DFT results

We ran r2SCAN meta-GGA on monoclinic BiY6As2P3 [C2/m] and found that its volume per atom is 24.9 A^3/atom. When tetragonal ordered AgI0.25Br0.25Cl0.5 [I-4] is calculated with HSE06 hybrid DFT, the theoretical band-gap energy is 2.49 eV.